{"formula": "Ti4GaGeN2", "sg": "P-6m2", "xc": "DFT (r2SCAN)", "ρλ product along the least favorable axis [×10⁻¹⁶ Ω m²]": 20.9}
{"formula": "Ca6Pd5Zn", "sg": "Immm", "xc": "DFT (r2SCAN)", "ρλ product along the least favorable axis [×10⁻¹⁶ Ω m²]": 20.6}
{"formula": "Ba5Rh2Zn5", "sg": "C2/m", "xc": "DFT (r2SCAN)", "ρλ product along the least favorable axis [×10⁻¹⁶ Ω m²]": 47.2}
{"formula": "Sr3Ni2Rh7", "sg": "R-3m", "xc": "DFT (r2SCAN)", "ρλ product along the least favorable axis [×10⁻¹⁶ Ω m²]": 47.4}
{"formula": "Ba3Ag3Zn", "sg": "C2/m", "xc": "DFT (r2SCAN)", "ρλ product along the least favorable axis [×10⁻¹⁶ Ω m²]": 43.7}
{"formula": "Nb2MoRu", "sg": "P4/mmm", "xc": "DFT (r2SCAN)", "ρλ product along the least favorable axis [×10⁻¹⁶ Ω m²]": 17.4}
{"formula": "LiTb5Sn3", "sg": "P63/mcm", "xc": "DFT (r2SCAN)", "ρλ product along the least favorable axis [×10⁻¹⁶ Ω m²]": 56.2, "charge-current spin polarization Pj [%]": 43}
{"formula": "Ni5Pd6Cu", "sg": "Immm", "xc": "DFT (r2SCAN)", "ρλ product along the least favorable axis [×10⁻¹⁶ Ω m²]": 9.20, "charge-current spin polarization Pj [%]": 56}